First-principles data

crystal  space group  method  remark  energy of mixing from NaBaAgSnS4 and NaBaAgSnTe4 in the I-4 structure [meV/atom]
NaBaAgSnTe₃S  P1, #1  r2SCAN  doubtful: the cell and its end members may not have kept one structure  14.57